compound  space group  case  method  remark  result
K8Hg2In5VTe16  I-4m2  -  r²SCAN+rVV10  -  calculated density 5.24 g cm⁻³; energy relative to the most stable decomposition products 36 meV per atom; atomization energy per atom 2.88 eV atom⁻¹
α-N2O4  -  -  r²SCAN+rVV10  -  formation enthalpy -0.2 eV atom⁻¹
monoclinic Be2Si2SbAs3  C2  -  DFT-HSE06  -  calculated electronic band gap 1.4 eV
GdY7Si8O28  P2  -  DFT-r2SCAN  the magnetic order is undecided  maximum local magnetic moment 6.85 μ_B; magnetisation μ0M 0.14 T; energy advantage of parallel spin alignment over the best alternative arrangement 0.0 meV per magnetic atom
monoclinic Fe2LiKSi4O12  C2/m  -  r²SCAN+U  -  volume 12 Å³ per atom
NbW2B  Cmcm  (061) surface  DFT-r2SCAN  -  electron work function 5.0 eV
tetragonal InCo2Se2  I4/mmm  -  r²SCAN+rVV10  -  formation enthalpy -0.2 eV atom⁻¹
cubic Sn3Pt2Zr  Pn-3m  -  r²SCAN+rVV10  -  shear modulus μ 65 GPa; Young's modulus 167 GPa
cubic Mg3Ag2Te4  P-43m  -  r²SCAN+rVV10  -  volume 31 Å³ per atom
orthorhombic AlRuFe2Sc2  Cmcm  -  DFT-r2SCAN  -  magnetization M 0.0 μB/atom
triclinic Sn3In4O12  P-1  -  DFT-HSE06  -  volume 12 Å³ per atom
rhombohedral Zn3BaO4  R-3m  -  r²SCAN+rVV10  -  magnetization M 0.0 μB/atom
orthorhombic LaBaSiN3  Cmce  -  DFT-r2SCAN  -  shear modulus μ 45 GPa; Young's modulus 120 GPa
tetragonal TaZr4C5  I4/m  (001) face  DFT-r2SCAN  on (001), N next to Zr, H to C  r²SCAN co-adsorption energy of adjacent NH3 fragments -0.35 eV
ReTcO6  Fm-3m  -  DFT-r2SCAN  -  compression modulus 249 GPa
tetragonal Cu2AgPSe4  I-42m  (001) face  DFT-r2SCAN  -  surface energy 0.3 J/m2
rhombohedral Au3CoSb8  R-3  -  DFT-r2SCAN  -  calculated density 9.44 g cm⁻³; energy relative to the most stable decomposition products 18 meV per atom; atomization energy per atom 3.01 eV atom⁻¹; DOS at the Fermi level 0.47 per eV per atom
Ni10Zn8GeAs2  P-3m1  -  DFT-r2SCAN  -  formation enthalpy -0.2 eV atom⁻¹
rhombohedral BiLiS2  R-3m  -  DFT-r2SCAN  -  high-frequency dielectric constant ε∞ (r2SCAN) 8.77
monoclinic Na2Ca3O8  C2/c  -  DFT-HSE06  -  calculated electronic band gap 4.6 eV
orthorhombic LaYB2O6  Pmn21  -  DFT-r2SCAN  -  calculated density 4.96 g cm⁻³; energy relative to the most stable decomposition products 38 meV per atom; atomization energy per atom 7.04 eV atom⁻¹
orthorhombic VCuRb2Te2Se2  Fdd2  -  r²SCAN+rVV10  -  volume 32 Å³ per atom
Zr4W5Mo3  R-3m  (10-17) surface  DFT-r2SCAN  -  surface energy 3.1 J/m2
ZnAl12  R-3  -  DFT-r2SCAN  -  calculated density 3.14 g cm⁻³; energy relative to the most stable decomposition products 11 meV per atom; atomization energy per atom 3.42 eV atom⁻¹; DOS at the Fermi level 0.34 per eV per atom